Simulation summary

NaRb2TlF6 [R-3], -1.5% biaxial strain in the (0001) plane
functional: PBEsol
static permittivity: 10.6

Mg2ZnCdTe4 [Pm], -2.4% biaxial strain in the (001) plane
functional: r2SCAN
static permittivity: 8.6

CsRbAs2F8 [C2]
functional: PBEsol
static permittivity: 6.7

PbCa3F8 [Pm-3m, No. 221]
functional: PBEsol
static permittivity: 10.7

Bi6Ca4O13 [Amm2, No. 38]
functional: r2SCAN
static permittivity: 29.3

AlAgGeSe2S2 [C2, No. 5]
functional: PBEsol
static permittivity: 10.2

double perovskite CaHe2ZrF6
functional: PBEsol
static permittivity: 5.9

MgHgS2 [R-3m]
functional: PBEsol
static permittivity: 8.6

Zn3Cd2S3Se2 [R3m, No. 160]
functional: PBEsol
remark: doubtful
static permittivity: 10.4

BeCd2ZnSe4 [R3m]
functional: r2SCAN
static permittivity: 10.0

pyrite-type GeN2 [Pa-3], at 20 GPa
functional: r2SCAN
static permittivity: 12.9

CuBC4N4 [P-43m, No. 215], -1.2% biaxial strain in the (111) plane
functional: r2SCAN+D3(BJ)
static permittivity: 3.3